Simulation summary

Task: estimate the r2SCAN+rVV10 result for a freestanding (110)-oriented HfO2 thin film 8 cation layers thick, cut from the ferroelectric orthorhombic Pca2_1 phase (P ∥ c, 4 H2O(ads) per face, 36 Å² cell) (remark: not checked against measurements).
Answer: ⟨M–O⟩ bond length of 3-coordinated surface O atoms 2.08 Å, avg. Bader charge of surface O (CN = 3) -1.31 e, average M–OH bond length for surface OH coordinated to 1 cation 2.11 Å, avg. OH Bader charge (at the surface, bound to 1 cation) -0.69 e, avg. M–OH bond length (surface OH, bound to 2 cations) 2.17 Å and ⟨q_Bader⟩ of μ_2-OH at the surface -0.69 e

Q: What does r2SCAN+rVV10 give for an m-Hf0.5Zr0.5O2 (-111) slab in vacuum (P21/c, 5 cation layers) (interleaved Hf and Zr planes, top and bottom surfaces each with 2 H2O adsorbed per 44 Å² cell) (remark: not checked against measurements; sensitive to the arrangement of H)?
A: The average metal–oxygen bond distance for O bonded to 3 cations on the side with the lower vacuum level is 2.13 Å, the avg. O Bader charge (bound to 3 cations, lower-E_vac face) is -1.32 e, the average metal–oxygen bond distance for O bonded to 4 cations on the side with the lower vacuum level is 2.18 Å, the avg. O Bader charge (bound to 4 cations, lower-E_vac face) is -1.36 e, the mean bond distance of OH attached to 1 cation on the side with the lower vacuum level is 2.10 Å and the average net Bader charge of OH with 1 cation neighbor at the lower-vacuum-level surface is -0.70 e.